With r2SCAN+rVV10, we obtain for a vertical Mo0.25W0.75S2/HfS2 heterostructure of monolayers a binding energy E_b of 15.91 meV/Å², an interlayer distance of 3.336 Å and a potential step due to the interface dipole of -0.036 eV.